Simulation summary

Compound, Symmetry, System, Functional, Result
ThCr2Si2-type SrCo2Si2, I4/mmm, "+1% biaxial strain in the (001) plane, other dimensions held", MACE-MPA-0 (machine-learned potential), E(ε) − E(0) 2.123 meV atom⁻¹; mean biaxial stress (tension positive) 1.982 GPa
orthorhombic CoP, -, -, PBEsol+DMFT, highest long-lived on-site d-electron moment in the paramagnetic (PM) phase 0.099 μB; largest instantaneous d-electron local moment 1.344 μB; quasiparticle mass enhancement factor m*/mb 1.260